Calculations on Mg$_{3}$ZnGa$_{3}$ (C2/m, no. 12) with PBEsol yield a net moment of 0.00 μB per atom.